Simulation summary

We ran r2SCAN-D4//ωB97X-D3(BJ) on the gas-phase dissociative electron attachment e⁻ + WCl5(NHMe2) → WCl4(NHMe2) + Cl⁻ (remark: not checked against measurements) and found that its thermochemical threshold at 0 K is -0.64 eV. When vapor-phase SiF(OSiH3) splitting into neutral SiF and SiH3O fragments is calculated with PBE0-D3(BJ)//ωB97X-D3(BJ) (remark: not checked against measurements), the energy required to break the bond at T = 0 K is 5.46 eV. We ran r2SCAN on an O atom (bonded to 2 Ga and 1 Zn; 3.84 Å from the defect) at interstitial H (charge -1; as H on metal; nearest metals Zn at 1.7 Å, Zn at 1.9 Å, In at 2.2 Å, Zn at 2.7 Å and Ga at 3.5 Å) in amorphous 1:1:2 indium-gallium-zinc oxide (remark: such values missed their lab check; a learned potential made the glass; usually not the lowest form at this charge) and found that its nuclear quadrupole coupling constant C_Q of ¹⁷O is 5.90 MHz and its electric field gradient asymmetry parameter is 0.18. When Pt3Al (P4/mbm) (r2SCAN structure) is calculated with HSE06 + Boltzmann transport with a constant mean free path (remark: not checked against measurements), the three-axis average of the transverse orbital MR at a field-mean free path product of 100 T nm is 2.8 %, the three-axis average of the transverse orbital MR at a field-mean free path product of 1000 T nm is 56 %, the orbital Δρ/ρ (B ∥ I, three-axis average, Bℓ = 100 T nm) is 1.5 % and the orbital Δρ/ρ (B ∥ I, three-axis average, Bℓ = 1000 T nm) is 24 %. When the reaction Ir(hfac)(CO)2* → Ir(hfac)(CO)* + CO* on Ir(111) (hfac: hexafluoroacetylacetonate) is calculated with harmonic transition-state theory on optB88-vdW//rev-vdW-DF2 (remark: the same calculation in rev-vdW-DF2 missed its lab check on barriers), the log10 k_fwd (s⁻¹) at 200 °C is 9.8, the log10 k_fwd (s⁻¹) at 300 °C is 10.4, the log10 k_fwd (s⁻¹) at 400 °C is 10.8, the log10(k_rev/s⁻¹) at 300 °C, per site at unit coverages is 8.0 and the log10 of the reactive sticking probability at 300 °C is 0.0. We ran r2SCAN on Hf0.5Zr0.5O2 with the monoclinic P21/c structure and 6.25% cationic substitution by Ge (clamped to the polar phase's (111) plane at +1% biaxial strain, in its own lowest orientation, one quasi-random Hf15Zr15Ge2O64 cell) (remark: not checked against measurements; the monoclinic phase is strongly distorted) and found that its mean static relative permittivity at constant strain is 31.9, its strain-clamped static permittivity along the film normal, long axis at ~55° and twofold axis at ~55° to the normal, normal within its acute angle is 24.8, its mean high-frequency relative permittivity is 4.67, its smallest principal value of εr^S (static) is 18.0, its middle principal static relative permittivity at fixed strain is 28.8 and its largest eigenvalue of the static dielectric tensor at fixed strain is 48.9. We ran harmonic transition-state theory on rev-vdW-DF2 on the reaction SiN(CH3)2* + H* → HN(CH3)2* + Si* on Si-terminated C54-TiSi2(111) (remark: this method missed its lab check on barriers; the surface itself rearranges; the saddle is only one stage's, and another may be higher; DFT didn't follow the whole path) and found that its log10(k_rev/s⁻¹) at 300 °C, per site at unit coverages is 5.7. We ran LAK on r2SCAN geometries on a Zn atom (bonded to 5 O; 3.81 Å from the defect) at an O vacancy holding one H (charge +1; as H on metal; the missing O was bonded to 2 In and 2 Ga; nearest metals Ga at 1.8 Å, In at 2.1 Å, Ga at 2.3 Å, In at 2.5 Å and In at 3.6 Å) in non-crystalline InGaZnO4 formed by cooling at 270 kelvin per picosecond (remark: such values missed their lab check; a learned potential made the glass) and found that its ⁶⁷Zn quadrupolar coupling constant C_Q is -10.3 MHz. When a pair of neutral N and Zn atoms in vacuum (lowest electronic state found, relative to the separate atoms) is calculated with scalar-relativistic MP2 (remark: not checked against measurements), the pair interaction energy at an interatomic distance of 1.8 Å is 0.255 eV and the pair interaction energy at an interatomic distance of 2 Å is 0.090 eV. We ran HSE06 on interstitial Li in BN (F-43m) (charge +1) and found that its Li–N interatomic distance (4 closest N neighbours) is 1.61 Å, its harmonic lithium–nitrogen stretch constant for the 4 closest nitrogen atoms is 15.6 eV/Å², its Li–B interatomic distance (6 closest B neighbours) is 1.89 Å and its harmonic lithium–boron stretch constant for the 6 closest boron atoms is 7.2 eV/Å². When (100) cleavage of elemental silicon (Fd-3m) (cut between atomic planes 1.36 Å apart) is calculated with r2SCAN (remark: not checked against measurements), the work of cleavage into two relaxed (1×1) surfaces is 4.69 J m-2, the ideal work of separation W_sep to create two unrelaxed surfaces is 4.86 J m-2, the ideal cleavage strength (rigid separation) is 34.0 GPa, the opening displacement at peak traction is 0.6 Å and the rigid decohesion energy per bond crossing the cleavage plane is 2.24 eV. When a C atom (bonded to H, 2 C and Ru, and to Hf of the surface) of intact adsorbed Ru(EtCp)2 on clean m-HfO2(-111) (coverage 0.76 per nm²) is calculated with PBEsol ΔSCF on r2SCAN+rVV10 geometries (remark: its lab check passed, but had no case like this), the C 1s XPS binding energy referred to the vacuum level of the surface before adsorption and calibrated to a single measured peak is 289.82 eV. We ran PBEsol ΔSCF on r2SCAN geometries on a P dopant on an O site in alpha-aluminum(III) oxide (charge +1, atom: O with 1 P at 1.84 Å and 3 Al at 1.92 to 2.09 Å, 1.8 Å from the defect) (remark: such values missed their lab check) and found that its O 1s XPS chemical shift relative to the defect-free host is 1.34 eV. When single Pt atom on freestanding 1H-TaS2 monolayer with one S vacancy in the top S layer is calculated with RPBE on rev-vdW-DF2 geometries (remark: the same calculation in r2SCAN+rVV10 missed its lab check), the −ΔE_ads at the most stable site, relative to the free atom is 4.97 eV, the energy of the transition state for crossing the sheet, with the free atom as zero is -2.10 eV, the energy of the lowest-energy site referenced to the adatom on the pristine sheet is -1.90 eV and the energy difference between the penetration transition state and an adatom on the pristine sheet, positive if the transition state is higher is 0.98 eV. When an O atom (bonded to 1 In and 2 Ga; 3.01 Å from the defect) at an O vacancy holding one H (charge +1; as H on metal; the missing O was bonded to 1 In and 3 Ga; nearest metals Ga at 2.0 Å, In at 2.3 Å, Ga at 2.4 Å, Ga at 2.9 Å and In at 3.6 Å) in amorphous In-Ga oxide (In:Ga = 1:5) is calculated with LAK on r2SCAN geometries (remark: such values missed their lab check; a learned potential made the glass), the nuclear quadrupole coupling constant C_Q of ¹⁷O is 5.04 MHz. When the reaction AlFI* → AlF* + I* on Al/Ir-terminated IrAl(110) is calculated with rev-vdW-DF2 (remark: this method missed its lab check; DFT didn't follow the whole path), the intrinsic activation energy of the surface step, from the adsorbed reactant is 0.15 eV.